Calculated properties

Calculations on the Ca-Li-Sc-In compound CaLiScIn in F-43m, #216 with DFT (PBEsol) yield an elastic constant C44 of 40.33 GPa, a Poisson's ratio (Hill average) of 0.240, a longitudinal speed of sound in a polycrystal of 4.710 km/s, a transverse speed of sound in a polycrystal of 2.755 km/s and an elastic Debye temperature of 315.5 K.